Rh₆VTi in P4/mmm by DFT-r2SCAN -> resistivity × MFP, worst axis 10.5 ×10⁻¹⁶ Ω m²
barium pyrovanadate (Ba₂V₂O₇) in C2/m by DFT-r2SCAN -> E(VB) − E(VB−1) 0.04 eV
Zn₂Au₄Y in I4/mmm by DFT-r2SCAN -> bare intraband plasma frequency ħω_p 5.76 eV, lowest plasmon frequency 11.02 eV, Q_LSP (−ε′/ε″) at 633 nm 0.45, solar-weighted absorptance of an optically thick sample 34 %, luminous transmittance of a 10 nm thick film 27 %, width of the hyperbolic frequency range 0.00 eV
Al₅Pt₄Sr₂ in Fmmm by DFT-r2SCAN -> interband ε2 at 0.5 eV 56, interband ε2 at 0.75 eV 58, interband ε2 at 1 eV 39, interband ε2 at 1.25 eV 29, interband ε2 at 1.5 eV 28, interband ε2 at 2 eV 16
Y2CoPt4Ga3 in P-4m2 by DFT-r2SCAN -> resistivity × MFP, worst axis 53.7 ×10⁻¹⁶ Ω m²
RhMg₂GeSi in C2/m by DFT-r2SCAN -> interband ε2 at 0.5 eV 48, interband ε2 at 0.75 eV 40, interband ε2 at 1 eV 31, interband ε2 at 1.25 eV 24, interband ε2 at 1.5 eV 17, interband ε2 at 2 eV 14
In₂PtBa₂ in C2/m by DFT-r2SCAN -> Re(ε) at 633 nm -1.8, imaginary permittivity ε″ at 633 nm 13
Cu₃Er₂RbS₅ in Cmcm by DFT-r2SCAN (remark: 4f levels left out) -> computed direct gap Eg^dir 1.80 eV